Q: What does harmonic transition-state theory on rev-vdW-DF2 give for the reaction Ru(Me-amd)2(CO)2* + H* → Ru(Me-amd)(CO)2* + HMe-amd* on Ru(0001) precovered with 5.0 H per nm² (1.59 nm² cell, HMe-amd: N,N'-dimethylacetamidine, Me-amd: N,N'-dimethylacetamidinate) (remark: this method missed its lab check on clean surfaces' barriers; the saddle has no imaginary mode on a rigid slab; the search may have missed a lower arrangement of the layer; the barrier may be too low, as DFT didn't follow the whole path; DFT didn't follow the whole path; may be too fast, as any rise to the separated fragments isn't counted)?
A: The log10 of the forward rate constant in site⁻¹ s⁻¹ at 200 °C and unit coverages is 5.4, the log10 of the forward rate constant in site⁻¹ s⁻¹ at 300 °C and unit coverages is 6.8 and the log10 of the forward rate constant in site⁻¹ s⁻¹ at 400 °C and unit coverages is 7.8.